Simulation summary

With PBEsol, we obtain for InNbTa2 [P4/mmm] a single-crystal elastic constant C33 of 207.9 GPa, a single-crystal elastic constant C44 of 93.24 GPa, an isotropically averaged Drude plasma energy of 3.857 eV, an intraband plasma energy for polarisation parallel to the basal plane of 4.160 eV, a (ρλ)_avg over directions of 15.44 10⁻¹⁶ Ω m² and a basal-plane ρλ of 13.46 10⁻¹⁶ Ω m². With PBEsol, we obtain for AlGa2ZnBa [I-4m2] a single-crystal elastic constant C33 of 86.77 GPa, a single-crystal elastic constant C44 of 52.60 GPa, a VRH Poisson's ratio of 0.231, a vL (polycrystal) of 4.343 km/s, a polycrystalline transverse sound velocity of 2.570 km/s and a θD^el of 305.2 K. Calculations on RhAuO2 [R-3m] with optB88-vdW yield a single-crystal elastic constant C33 of 345.5 GPa, a single-crystal elastic constant C44 of 28.05 GPa, a VRH Poisson's ratio of 0.375, a vL (polycrystal) of 4.777 km/s, a polycrystalline transverse sound velocity of 2.137 km/s and a θD^el of 304.4 K. Calculations on Si3GeSn2 [P3m1] with LDA yield a single-crystal elastic constant C33 of 149.1 GPa, a single-crystal elastic constant C44 of 42.05 GPa, a VRH Poisson's ratio of 0.228, an empirically estimated Vickers hardness of 7.040 GPa, a vL (polycrystal) of 5.405 km/s and a polycrystalline transverse sound velocity of 3.209 km/s. Calculations on PtAl2BaSi [I4mm] with PBEsol yield a single-crystal elastic constant C33 of 141.9 GPa, a single-crystal elastic constant C44 of 51.23 GPa, an isotropically averaged Drude plasma energy of 4.382 eV, an intraband plasma energy for polarisation parallel to the basal plane of 4.779 eV, a Drude plasma energy ħω_p along the c axis of 3.452 eV and a (ρλ)_avg over directions of 15.28 10⁻¹⁶ Ω m². Calculations on Mo5V2Ta [I4/mmm] with PBEsol yield a single-crystal elastic constant C33 of 446.3 GPa, a single-crystal elastic constant C44 of 79.95 GPa, a VRH Poisson's ratio of 0.324, a vL (polycrystal) of 6.040 km/s, a polycrystalline transverse sound velocity of 3.080 km/s and a θD^el of 417.1 K. Calculations on NbTaSi2P2 [P4mm] with PBEsol yield a single-crystal elastic constant C33 of 418.6 GPa, a single-crystal elastic constant C44 of 53.87 GPa, an isotropically averaged Drude plasma energy of 2.591 eV, an intraband plasma energy for polarisation parallel to the basal plane of 2.474 eV, a Drude plasma energy ħω_p along the c axis of 2.812 eV and a (ρλ)_avg over directions of 33.23 10⁻¹⁶ Ω m². With PBEsol, we obtain for InAl2PBi2 [P3m1] a single-crystal elastic constant C33 of 92.30 GPa, a single-crystal elastic constant C44 of 18.07 GPa, a VRH Poisson's ratio of 0.319, a vL (polycrystal) of 3.572 km/s, a polycrystalline transverse sound velocity of 1.842 km/s and a θD^el of 198.7 K. With PBEsol, we obtain for CaNaBN2 [I-4m2] a single-crystal elastic constant C33 of 72.30 GPa, a single-crystal elastic constant C44 of 2.30 GPa and a VRH Poisson's ratio of 0.419. Calculations on Nb2Ti2N3 [I4/mmm] with HSE06 yield a single-crystal elastic constant C33 of 567.5 GPa, a single-crystal elastic constant C44 of 143.1 GPa, a VRH Poisson's ratio of 0.256, a vL (polycrystal) of 8.557 km/s, a polycrystalline transverse sound velocity of 4.899 km/s and a θD^el of 725.4 K. Calculations on Be2SrAs2 [I4/mmm] with PBEsol yield a single-crystal elastic constant C33 of 116.8 GPa, a single-crystal elastic constant C44 of 20.70 GPa, a VRH Poisson's ratio of 0.286, a vL (polycrystal) of 4.847 km/s, a polycrystalline transverse sound velocity of 2.655 km/s and a θD^el of 336.1 K. Calculations on SnHf4C2Se [P-6m2] with PBEsol yield a single-crystal elastic constant C33 of 295.5 GPa, a single-crystal elastic constant C44 of 121.5 GPa, a VRH Poisson's ratio of 0.227, a vL (polycrystal) of 4.980 km/s, a polycrystalline transverse sound velocity of 2.961 km/s and a θD^el of 385.5 K. With PBEsol, we obtain for SnTi2Sr3O9 [P-3m1] a single-crystal elastic constant C33 of 302.8 GPa, a single-crystal elastic constant C44 of 111.1 GPa, a VRH Poisson's ratio of 0.250, a vL (polycrystal) of 7.514 km/s, a polycrystalline transverse sound velocity of 4.339 km/s and a θD^el of 621.3 K. Calculations on SnLiP [P3m1] with rev-vdW-DF2 yield a single-crystal elastic constant C33 of 33.99 GPa, a single-crystal elastic constant C44 of 6.50 GPa, a VRH Poisson's ratio of 0.286, a vL (polycrystal) of 3.532 km/s, a polycrystalline transverse sound velocity of 1.932 km/s and a θD^el of 227.8 K. Calculations on Sc2YS3 [P-3m1] with HSE06 yield a single-crystal elastic constant C33 of 145.9 GPa, a single-crystal elastic constant C44 of 86.22 GPa, a VRH Poisson's ratio of 0.282, a vL (polycrystal) of 6.587 km/s, a polycrystalline transverse sound velocity of 3.628 km/s and a θD^el of 454.8 K. With HSE06, we obtain for Ta2CO [P3m1] a single-crystal elastic constant C33 of 475.4 GPa, a single-crystal elastic constant C44 of 76.30 GPa, a VRH Poisson's ratio of 0.351, a vL (polycrystal) of 5.205 km/s, a polycrystalline transverse sound velocity of 2.496 km/s and a θD^el of 350.9 K. With PBEsol, we obtain for Al3CuLa2 [P3m1] a single-crystal elastic constant C33 of 51.14 GPa, a single-crystal elastic constant C44 of 48.80 GPa, an isotropically averaged Drude plasma energy of 2.875 eV, an intraband plasma energy for polarisation parallel to the basal plane of 3.102 eV, a (ρλ)_avg over directions of 21.97 10⁻¹⁶ Ω m² and a basal-plane ρλ of 18.95 10⁻¹⁶ Ω m². With r2SCAN, we obtain for Ag2SrS2 [I4/mmm] a single-crystal elastic constant C33 of 114.2 GPa, a single-crystal elastic constant C44 of 7.61 GPa, a VRH Poisson's ratio of 0.366, a vL (polycrystal) of 3.992 km/s, a polycrystalline transverse sound velocity of 1.835 km/s and a θD^el of 221.4 K. With PBEsol, we obtain for ScZn2BiO6 [R3] a single-crystal elastic constant C33 of 218.2 GPa, a single-crystal elastic constant C44 of 59.42 GPa, a VRH Poisson's ratio of 0.326, a vL (polycrystal) of 5.986 km/s, a polycrystalline transverse sound velocity of 3.044 km/s and a θD^el of 448.4 K. With PBEsol, we obtain for GaNbSc2C [P4/mmm] a single-crystal elastic constant C33 of 356.7 GPa, a single-crystal elastic constant C44 of 79.22 GPa, a VRH Poisson's ratio of 0.222, a vL (polycrystal) of 6.936 km/s, a polycrystalline transverse sound velocity of 4.148 km/s and a θD^el of 537.5 K. With PBEsol, we obtain for VNb7 [I4/mmm] a single-crystal elastic constant C33 of 266.1 GPa, a single-crystal elastic constant C44 of 18.81 GPa, a VRH Poisson's ratio of 0.423, a vL (polycrystal) of 5.082 km/s, a polycrystalline transverse sound velocity of 1.860 km/s and a θD^el of 244.6 K. Calculations on CdMgSe2 [I-42d] with PBEsol yield a single-crystal elastic constant C33 of 61.94 GPa, a single-crystal elastic constant C44 of 21.90 GPa, a VRH Poisson's ratio of 0.362, a vL (polycrystal) of 3.933 km/s, a polycrystalline transverse sound velocity of 1.827 km/s and a θD^el of 203.8 K. With PBEsol, we obtain for Ni2ScBaSi2 [P4mm] a single-crystal elastic constant C33 of 48.10 GPa, a single-crystal elastic constant C44 of 23.56 GPa, an isotropically averaged Drude plasma energy of 3.215 eV, an intraband plasma energy for polarisation parallel to the basal plane of 3.760 eV, a Drude plasma energy ħω_p along the c axis of 1.654 eV and a (ρλ)_avg over directions of 15.81 10⁻¹⁶ Ω m². Calculations on PbGe7 [P-4m2] with HSE12 yield a single-crystal elastic constant C33 of 113.0 GPa, a single-crystal elastic constant C44 of 57.07 GPa, a VRH Poisson's ratio of 0.208, a vL (polycrystal) of 4.620 km/s, a polycrystalline transverse sound velocity of 2.805 km/s and a θD^el of 316.7 K. Calculations on Sc2AsPO6 [R3m] with PBEsol yield a single-crystal elastic constant C33 of 86.56 GPa, a single-crystal elastic constant C44 of 21.01 GPa, a frequency of the highest optical mode at Γ in the computed cell of 829.8 cm^-1, a ScAsO3–ScPO3 mixing energy (R3m endmembers as reference) of 4.044 meV atom⁻¹, a VRH Poisson's ratio of 0.361 and a vL (polycrystal) of 6.136 km/s. Calculations on ZnNb4C2P [P-6m2] with PBEsol yield a single-crystal elastic constant C33 of 295.6 GPa, a single-crystal elastic constant C44 of 141.4 GPa, a VRH Poisson's ratio of 0.234, a vL (polycrystal) of 6.972 km/s, a polycrystalline transverse sound velocity of 4.109 km/s and a θD^el of 565.2 K. Calculations on In4P3As [P3m1] with PBEsol yield a single-crystal elastic constant C33 of 123.6 GPa, a single-crystal elastic constant C44 of 24.81 GPa, a VRH Poisson's ratio of 0.295, an empirically estimated Vickers hardness of 4.544 GPa, a vL (polycrystal) of 4.552 km/s and a polycrystalline transverse sound velocity of 2.454 km/s. Calculations on IrCuSrGe2 [I-4m2] with PBEsol yield a single-crystal elastic constant C33 of 122.1 GPa, a single-crystal elastic constant C44 of 52.64 GPa, an isotropically averaged Drude plasma energy of 4.867 eV, an intraband plasma energy for polarisation parallel to the basal plane of 4.903 eV, a Drude plasma energy ħω_p along the c axis of 4.795 eV and a (ρλ)_avg over directions of 13.10 10⁻¹⁶ Ω m². Calculations on NaBiF4 [I41/amd] with HSE12s yield a single-crystal elastic constant C33 of 145.5 GPa, a single-crystal elastic constant C44 of 25.59 GPa, a VRH Poisson's ratio of 0.328, a vL (polycrystal) of 4.065 km/s, a polycrystalline transverse sound velocity of 2.055 km/s and a θD^el of 283.2 K. Calculations on Li3Cs3Sb2 [R-3m] with PBEsol yield a single-crystal elastic constant C33 of 20.93 GPa, a single-crystal elastic constant C44 of 7.12 GPa, a VRH Poisson's ratio of 0.334, a vL (polycrystal) of 2.336 km/s, a polycrystalline transverse sound velocity of 1.165 km/s and a θD^el of 115.7 K. With PBEsol, we obtain for RbKCs2Te2 [P-4m2] a single-crystal elastic constant C33 of 19.78 GPa, a single-crystal elastic constant C44 of 3.91 GPa, a VRH Poisson's ratio of 0.334, a vL (polycrystal) of 2.314 km/s, a polycrystalline transverse sound velocity of 1.155 km/s and a θD^el of 103.2 K. Calculations on PtKRbH2 [R3m] with PBEsol yield a single-crystal elastic constant C33 of 26.71 GPa, a single-crystal elastic constant C44 of 5.64 GPa, a VRH Poisson's ratio of 0.325, a vL (polycrystal) of 2.376 km/s, a polycrystalline transverse sound velocity of 1.210 km/s and a θD^el of 136.2 K.